Computed values

Within r2SCAN, Y2TaNbO8 in P2 is found to have a hole effective mass (harmonic mean over directions) of 1.821 m_e.

Within PBE+D3(BJ), monoclinic In3Se2S in Cm, no. 8 (biaxially strained by +1% in the (100) plane) is found to have a hole effective mass (harmonic mean over directions) of 0.148 m_e, a total energy per atom referenced to zero strain of 0.944 meV atom⁻¹ and a ⟨σ∥⟩ (tension positive) of 0.546 GPa.

tetragonal GeSiC2 in P-4m2, no. 115 (biaxially strained by -1.5% in the (001) plane) was studied in PBE+D3, where its hole effective mass (harmonic mean over directions) equals 0.425 m_e.

rhombohedral scandium aluminate in R3c, no. 161 was studied in AM05, where its hole effective mass (harmonic mean over directions) equals 1.078 m_e.

rhombohedral Fe2BiAlO6 in R3, no. 146 (+0.75% uniaxial strain parallel to [0001]) was studied in SCAN, where its hole effective mass (harmonic mean over directions) equals 1.411 m_e and its largest atomic spin magnetic moment equals 3.968 μB.

Within PBE, orthorhombic potassium thioantimonate is found to have a hole effective mass (harmonic mean over directions) of 1.625 m_e.

Within PBEsol, rhombohedral AlInO3 in R32, no. 155 (+1% biaxial strain parallel to (0001), zero out-of-plane strain) (remark: doubtful) is found to have a hole effective mass (harmonic mean over directions) of 1.807 m_e.

rhombohedral NbTaLi2O6 in R3, no. 146 (at 5 GPa) was studied in PBE, where its hole effective mass (harmonic mean over directions) equals 1.728 m_e.

Within vdW-DF-C09, trigonal Zn2MgO3 in P3m1, no. 156 (biaxially strained by +1.5% in the (0001) plane) is found to have a hole effective mass (harmonic mean over directions) of 0.824 m_e.

Within revPBE, trigonal GaInScN3 in P3m1, no. 156 (remark: doubtful) is found to have a hole effective mass (harmonic mean over directions) of 0.687 m_e.

YTaBr2Cl6 in P1 was studied in PBE+D3(BJ) (remark: doubtful), where its hole effective mass (harmonic mean over directions) equals 2.398 m_e.

rhombohedral AlGa2LuS6 in R3, no. 146 (biaxially strained by +4.5% in the (0001) plane) was studied in PBEsol, where its hole effective mass (harmonic mean over directions) equals 0.479 m_e and its ⟨σ∥⟩ (tension positive) equals 6.732 GPa.

Within PBEsol, monoclinic Ga4SnSe7 in Pc, no. 7 (+1% uniaxial strain parallel to [001]) is found to have a hole effective mass (harmonic mean over directions) of 1.361 m_e, a total energy per atom referenced to zero strain of 0.316 meV atom⁻¹ and a uniaxial tensile stress (negative in compression) of 0.454 GPa.

trigonal TiSiC2 in P3m1, no. 156 was studied in WC (remark: doubtful), where its hole effective mass (harmonic mean over directions) equals 1.831 m_e.

Ba2ScTaO6 in P4/mmm was studied in PBE, where its hole effective mass (harmonic mean over directions) equals 1.619 m_e.

Within mBJ, Cd2BeS2Se in P3m1 is found to have a hole effective mass (harmonic mean over directions) of 0.523 m_e.